First-principles data

Formula & System & Method & Remark & Hf 4f7/2 core-level binding energy (CLBE, from the surface's pre-adsorption vacuum level, aligned to one measured peak) [eV] \\
\hline
aminated m-HfO2(001) surface with bridging NH2 and bridging OH coverages of 3.8 and 3.8 nm⁻², respectively & surface Hf atom (bonded to 5 O and N, and to O of the adsorbate; 1.2 Å below the adsorbate-free surface's top heavy atom) beside intact adsorbed iPrOH, coverage 0.95 per nm² & HSE06 ΔSCF on r2SCAN+rVV10 geometries & its lab check passed, but had no case like this; the surface is metastable, as it has a lower form; its calibration, in a metal, may not carry over; less sure for a transition metal in a compound & 20.63 \\